{"compound": "Zn2HfGeO6", "space_group": "R3", "method": "r2SCAN", "formation energy referenced to the R-3 phases of ZnGeO3 and ZnHfO3 [meV atom⁻¹]": 33.20}